Computed values

| Compound | Space group | Method | Remark | Result |
|---|---|---|---|---|
| GaSbCl6 | P2_1/c, #14 | r2SCAN+rVV10 | - | bulk modulus divided by modulus of rigidity 1.93; longitudinal sound velocity v_L 2.48 km/s; shear wave velocity 1.37 km/s; average elastic wave velocity v_m 1.53 km/s; θ_D 149 K; minimum lattice contribution to the thermal conductivity 0.31 W/m·K |
| Au2S | P4/nmm | r2SCAN+rVV10 | - | density of states at the Fermi level 0.006 per eV per atom |
| La4AlSn8 | Pmm2, #25 | DFT (r2SCAN) | - | B_0 55 GPa |
| KAgCO3 | Pcca, #54 | r2SCAN shifted to the HSE06 gap | - | lowest photon energy with direct absorption coefficient α_dir ≥ 1 μm⁻¹ 4.70 eV; computed absorption onset relative to the band gap 0.91 eV; lowest photon energy with direct absorption coefficient α_dir ≥ 10 μm⁻¹ 4.92 eV; direct absorption coefficient at 589 nm 0.00 per μm; photovoltaic efficiency limit of a 0.5 μm film from direct optical transitions 0.0 % |
| Ba2NiCuN | P4/mmm, #123 | DFT (r2SCAN) | - | bulk resistivity times mean free path along the axis where the product is largest 29.7 ×10⁻¹⁶ Ω m² |
| SrCuMg30O32 | P4/mmm, #123 | r2SCAN shifted to the HSE06 gap | - | lowest photon energy with direct absorption coefficient α_dir ≥ 1 μm⁻¹ 4.53 eV; computed absorption onset relative to the band gap 0.57 eV; lowest photon energy with direct absorption coefficient α_dir ≥ 10 μm⁻¹ 4.57 eV; direct absorption coefficient at 589 nm 0.00 per μm; photovoltaic efficiency limit of a 0.5 μm film from direct optical transitions 0.0 % |
| Fr2CuBrCl6 | I4/mmm, #139 | r2SCAN+rVV10 | - | electron effective mass in the ab plane 0.31 m₀ |
| BaCdSbF | P4/nmm, #129 | hybrid DFT (HSE06) | - | computed VBM–CBM gap 0.9 eV |
| CoZr3Se6 | R-3, #148 | DFT (r2SCAN) | - | maximum sphere-projected spin moment 1.88 μ_B |
| LaNi9Ge4 | I4/mcm | DFT (r2SCAN) | - | color coordinate L* 77; a* value 1; b* 7; C*_ab 8 |
| Ca2Ir3PdGe4 | P-4m2, #115 | DFT (r2SCAN) | - | B_0 135 GPa |
| C18H26Lu2N2O20 | P-1, #2 | r2SCAN+rVV10 | - | E_f -0.9 eV atom⁻¹ |
| Bi2PtO4 | P4/ncc, #130 | DFT (r2SCAN) | - | average Bader volume of Bi 22.2 Å³; average Bader volume of Pt 16.4 Å³; average Bader volume of O 13.0 Å³ |
| LiHf2VF11 | C2/m, #12 | r2SCAN+U | - | average spin moment per V atom including induced moments 3 μ_B |
| SrMgPdCu | R3m | DFT (r2SCAN) | - | reflectivity (450 nm) 50 %; reflectivity (550 nm) 59 %; reflectivity (633 nm) 66 %; reflectivity (650 nm) 66 % |
| K2TcI2Cl4 | C2/m | r2SCAN+rVV10 | - | Néel temperature 21 K; MFA critical temperature T_c 30 K; θ_CW -46 K; magnon band width 6.5 meV; maximum magnon propagation speed 5.2 km/s; smallest spin wave velocity 2.1 km/s |
| Sc2Ag2Al | Cmmm, #65 | DFT (r2SCAN) | - | d_NN(Ag–Al) 2.70 angstrom; d_NN(Sc–Ag) 2.93 angstrom |
| BaMnPuSe4 | P21/m | r2SCAN+rVV10 | - | average Bader volume of Ba 26.9 Å³; average Bader volume of Mn 13.0 Å³; average Bader volume of Pu 21.4 Å³; average Bader volume of Se 31.8 Å³ |
| La2Ge3Si | Fmmm, #69 | DFT (r2SCAN) | - | unscreened free-carrier plasma energy ħω_p 4.48 eV; unscreened plasma energy (minimum over polarisation directions) 3.00 eV; position of the lowest plasmon resonance 13.60 eV; localized surface plasmon resonance quality factor −ε_1/ε_2 at 633 nm 0.23; solar absorptance of an opaque sample 40 %; visible light transmittance of a 10 nm film 28 % |
| NaAcBe2H8 | P-3, #147 | DFT (r2SCAN) | - | electric field gradient (EFG) V_zz at sodium nuclei -0.97 ×10²¹ V/m²; (V_xx − V_yy)/V_zz at the Na site 0.00; magnitude of C_Q(Na) 2.44 MHz; highest pure quadrupole resonance frequency of sodium 1.22 MHz; electric field gradient (EFG) V_zz at actinium nuclei -15.3 ×10²¹ V/m²; (V_xx − V_yy)/V_zz at the Ac site 0.00 |
| CrAgAu6 | P4/mmm, #123 | DFT (r2SCAN) | - | B_0 139 GPa |
| LuF3 | P-3m1, #164 | hybrid DFT (HSE06) | - | computed VBM–CBM gap 9.4 eV |
| RhVO4 | Cmcm, #63 | DFT (r2SCAN) | - | hole effective mass along [100] 0.94 m₀; hole effective mass along c 2.1 m₀; b-axis hole mass m_h,b 6.2 m₀ |
| ZnWN2 | P63/mmc | GW (G0W0 from r2SCAN) | - | computed lowest direct bandgap 2.25 eV; quasiparticle residue at the top of the valence band 0.78; QP weight at the CBM 0.80; computed band gap with SOC 0.82 eV; computed lowest direct energy gap with spin–orbit effects 2.22 eV |
| Ag2SbTeSe4 | C2/c, #15 | DFT (r2SCAN) | - | bulk resistivity times mean free path along the axis where the product is largest 37.4 ×10⁻¹⁶ Ω m² |
| RuSi4P4 | P1 | DFT (r2SCAN) | - | average Bader volume of Ru 17.8 Å³; average Bader volume of Si 10.4 Å³; average Bader volume of P 23.0 Å³ |
| Zr4TiZn | Cmmm, #65 | DFT (r2SCAN) | - | d_NN(Zr–Ti) 2.96 angstrom; d_NN(Zr–Zn) 2.96 angstrom |
| Sr4MgTi3O12 | Im-3m, #229 | DFT (r2SCAN) | - | ε_1 at 633 nm 3.0; absorptive part ε_2 of the complex permittivity for 633 nm light 0.22 |
| NaBa3Nd3Si6O20 | Ama2, #40 | DFT (r2SCAN) | 4f levels left out | computed VBM–CBM gap 5.2 eV |
| Y3SbO3 | C2/m, #12 | DFT (r2SCAN) | - | electron occupation of the 4d subshell per yttrium atom 1.4; Y 4d-band center vs. VBM (occupied states) -5.03 eV; electron occupation of the 5s subshell per antimony atom 1.5; Sb 5s-band center vs. VBM (occupied states) -9.49 eV; electron occupation of the 5p subshell per antimony atom 4.0; Sb 5p-band center vs. VBM (occupied states) -2.45 eV |
| VNi4Pt4 | I4/mmm, #139 | DFT (r2SCAN) | - | color coordinate L* 88; a* value -1; b* 1; C*_ab 1 |
| MgHgTe2 | P-4m2 | r2SCAN+rVV10 | - | electron effective mass in the ab plane 0.11 m₀; electron effective mass along [001] 0.14 m₀ |